Computed values

- Mg2Cd2Se2TeS [P1]: LC-ωPBE (remark: doubtful: it includes the strain energy of another functional's geometry) energy of mixing from MgCdSeTe and MgCdSeS in the Cc structure 12.40 meV/atom